Simulation summary

A (10$\bar{1}$0) surface slab of Sc$_2$Co$_3$Al (around 9 Å in thickness, indices relative to the ordered structure's axes, outermost Co exchanged for Fe) was studied in r2SCAN (remark: doubtful), where its workfunction equals 3.58 eV. A (100) surface slab of CaAuGa (around 8 Å in thickness, indices relative to the ordered structure's axes, outermost Ca exchanged for Y) was studied in rev-vdW-DF2, where its workfunction equals 3.42 eV. The (001) surface of Ti2As in I4/mmm (7.0 Å film) was studied in BEEF-vdW, where its workfunction equals 3.38 eV. The (10-11) surface of MgRh2Bi4 in R-3m (11.6 Å film) was studied in rev-vdW-DF2, where its workfunction equals 4.19 eV. Within r2SCAN, the (110) surface plane of ScRu$_2$Bi in Fm$\bar{3}$m (9.1 Å thick film) is found to have a workfunction of 3.99 eV. Within LDA, the (100) surface plane of scandium nickel borocarbide in I4/mmm (8.4 Å thick film) is found to have a workfunction of 4.54 eV. Within vdW-DF-C09, a two-dimensional structure of ordered Sb$_2$SSe$_{0.5}$Te$_{1.5}$ in Cm (3-layer-thick film) (remark: doubtful) is found to have a workfunction of 6.00 eV. The (110) surface of LaNi3Zn2 in Cmcm (6.1 Å film) was studied in HSE06, where its workfunction equals 3.11 eV. Within r2SCAN+rVV10, the (110) surface plane of Hf$_3$TaNi$_2$ in Fmm2 (4.4 Å thick film) is found to have a workfunction of 3.95 eV. The (100) surface plane of Sc$_2$ZnAl$_2$ in P4/mbm (9.8 Å thick film) was studied in HSE06, where its workfunction equals 3.51 eV. Within HSE06, the (100) surface plane of CuClI in P$\bar{1}$ (16.2 Å thick film) is found to have a workfunction of 6.52 eV. Within HSE06, the (10$\bar{1}$0) surface plane of PdNiIn$_3$ in P$\bar{3}$m1 (15.4 Å thick film) is found to have a workfunction of 4.40 eV. The (101) surface plane of Y$_2$Pd$_2$Ga in P4/mbm (11.5 Å thick film) was studied in r2SCAN+D3(BJ)-ATM, where its workfunction equals 3.16 eV. The (10-10) surface of ScNi2Sb in P63/mmc (7.2 Å film) was studied in LDA, where its workfunction equals 3.87 eV. A (100) surface slab of Cu$_8$Al (thickness ≈ 8 Å, indexed as {110} in the underlying cubic cell) was studied in SOGGA, where its workfunction equals 4.50 eV. Within HSE06, the (110) surface plane of Pd$_5$CuIn$_4$ in P4/mmm (4.5 Å thick film) is found to have a workfunction of 4.43 eV.